BeGa₂O₄ (P2₁/m), +3.6% biaxial strain in the (001) plane / PET-OMat-S+D3(BJ) (machine-learned potential) / softest optical mode frequency at q = 0 (negative if unstable): 78.29 cm^-1
WVB₂ (Pmm2) / PET-OMAD-S (machine-learned potential) (remark: doubtful: it relaxed to a cell whose proportions differ from the given one's by over 8%) / softest optical mode frequency at q = 0 (negative if unstable): 181.6 cm^-1